Formula; System; Theory; Length of the bond between In and the amine N of the ligand [Å]; d(In–OH) [Å]; Shortest In–Ow bond distance [Å]; Longest In–OH2 bond length [Å]
aqueous [In(N2H5)(OH)(H2O)4]³⁺; "octahedral, singlet, ligand bound by 1 amine N, protonated at amine N; ligand, in any protonation state: hydrazine"; B3LYP-D4/C-PCM with no outer waters; 2.369; 2.075; 2.213; 2.234